Simulation summary

CsTlCl3 in Fm-3m, No. 225, -1% uniaxial strain along [110] / rSCAN (remark: doubtful) / orientationally averaged effective hole mass (harmonic average) 0.611 m0
HgZnS2 in Cm, No. 8, +1.6% biaxial strain in the (001) plane / r²SCAN / orientationally averaged effective hole mass (harmonic average) 0.272 m0 / E_strained − E_unstrained 2.827 meV atom⁻¹ / average in-plane normal stress (+ tensile, − compressive) 1.290 GPa
tetragonal BaTiO3 in P4mm, No. 99 / DFT-LDA (remark: doubtful) / orientationally averaged effective hole mass (harmonic average) 1.099 m0
Ga5ScN6 in P3m1 / r²SCAN / orientationally averaged effective hole mass (harmonic average) 0.564 m0
PbZnSSe in P3m1, No. 156, +0.75% uniaxial strain along [1-100] / vdW-DF2 (remark: doubtful: the gap is so narrow that the bands may be inverted) / orientationally averaged effective hole mass (harmonic average) 0.312 m0
TiSiO4 in P2, +3% biaxial strain in the (010) plane, other dimensions held / DFT-LDA (remark: doubtful) / orientationally averaged effective hole mass (harmonic average) 2.278 m0
In5GaN6 in P31m, No. 157 / r²SCAN (remark: doubtful: the gap is so narrow that the bands may be inverted) / orientationally averaged effective hole mass (harmonic average) 0.126 m0
TiSi6C7 in R3m, No. 160, +0.75% uniaxial strain along [0001] / rSCAN / orientationally averaged effective hole mass (harmonic average) 0.772 m0
Ta2O5 in Pmm2, No. 25, +1.5% shear strain between [001] and [100] / GGA-PBE / orientationally averaged effective hole mass (harmonic average) 1.887 m0 / E_strained − E_unstrained 0.646 meV atom⁻¹ / shearing stress 1.063 GPa
SnGe3O8 in Immm, No. 71, +0.8% uniaxial strain along [010] / PBE+D3(BJ) / orientationally averaged effective hole mass (harmonic average) 1.359 m0
Li8HfO6 in R-3, No. 148, at 2.5 GPa / LAK / orientationally averaged effective hole mass (harmonic average) 1.366 m0
K3TiF7 in P4/mbm, No. 127 / r²SCAN (remark: doubtful) / orientationally averaged effective hole mass (harmonic average) 8.040 m0
Ga2AlN3 in Immm, -0.5% uniaxial strain along [001] / GGA-PBEsol / orientationally averaged effective hole mass (harmonic average) 0.580 m0 / E_strained − E_unstrained 0.386 meV atom⁻¹ / uniaxial stress (tension positive) -2.197 GPa
Zn6S5Se in P3m1, No. 156 / AM05 / orientationally averaged effective hole mass (harmonic average) 0.416 m0
Y2S2Se in P-3m1, No. 164 / RPBE / orientationally averaged effective hole mass (harmonic average) 1.367 m0
Zr3HfO8 in Pmm2, No. 25, +3% uniaxial strain along [001], other dimensions held / GGA-PBEsol / orientationally averaged effective hole mass (harmonic average) 1.241 m0 / E_strained − E_unstrained 8.199 meV atom⁻¹ / uniaxial stress (tension positive) 8.027 GPa